Computed values

When host Si-O bond close to the interface of an amorphous Y2O3 film on amorphous SiO2 (0.7 Å into the amorphous SiO2 from interface 1, total charge 0, reaction: among the atoms of Si-O + a free H atom, a step that breaks Y-O, Y-O and Si-O and forms Y-O, Y-O, Y-O and O-H) is calculated with LC-ωPBE (remark: one path at one site in one model; an end point may not be fully relaxed; may include a change elsewhere in the stack; not checked against measurements), the reaction energy, ΔE is -0.54 eV.
We ran r2SCAN on V_O defect in the interface region of a-Al2O3 on a-SiO2 (2.1 Å into the amorphous Al2O3 from interface 1, total charge 0, reaction: the O vacancy + H2 → 2 H on its cations) (remark: one path at one site in one model; not checked against measurements) and found that its reaction energy, ΔE is -1.73 eV.
We ran RPBE on an O vacancy near the interface of an amorphous HfO2 layer on a WSe2 monolayer (6.3 Å into the amorphous HfO2 from interface 1, total charge 0, reaction: among the atoms of the O vacancy + H2, a step that breaks Hf-O, Hf-O, Hf-O and Hf-H and forms Hf-H and Hf-O) (remark: one path at one site in one model; the start was held apart, and is no minimum; the H2 is bound to the site; the start differs between HSE06 and r2SCAN; not checked against measurements) and found that its reaction energy, ΔE is -1.48 eV.
When an O vacancy near the interface of a HfO2 and SiO2 bilayer on Si(110), HfO2 outermost (0.5 Å into the amorphous SiO2 from interface 1, the upper (110) face of Si against SiO2, total charge 0, reaction: Si-Si + H2O → Si-OH + H-Si) is calculated with HISS (remark: one path at one site in one model; not checked against measurements), the reaction energy, ΔE is -0.73 eV.
When a regular O atom near the interface of amorphous SiO2 on rutile SnO2(101) (1.9 Å into the amorphous SiO2 from interface 1, total charge +1, reaction: O-H → H on another O, sought towards the channel's middle) is calculated with HISS (remark: one path at one site in one model; not checked against measurements), the reaction energy, ΔE is 0.81 eV.
We ran r2SCAN+rVV10 on a regular arsenic-arsenic bond near the interface of Al2O3 with the arsenic-terminated (001) face of In0.5Ga0.5As (1.2 Å into the In0.5Ga0.5As from interface 1, the upper As-terminated (001) face of In0.5Ga0.5As against Al2O3, total charge 0, reaction: among the atoms of As-As + NH3, a step that breaks As-Al, O-Al and N-H and forms As-H) (remark: one path at one site in one model; the reactants have a lower arrangement; the products have a lower arrangement; not checked against measurements) and found that its reaction energy, ΔE is 0.15 eV.